Au_ad on free-standing ML 2H-WSe2 by r2SCAN+rVV10 (remark: not checked against measurements) → binding energy of the free neutral atom to the sheet (positive if bound) 0.95 eV